BLYP run on HfMnIrSn in F-43m finished: modulus of rigidity (Hill average) = 81.59 GPa, VRH-averaged elastic modulus E = 212.4 GPa, stiffness matrix element C11 = 282.6 GPa, stiffness matrix element C12 = 126.3 GPa, stiffness matrix element C44 = 83.95 GPa, Hill-averaged Poisson ratio = 0.302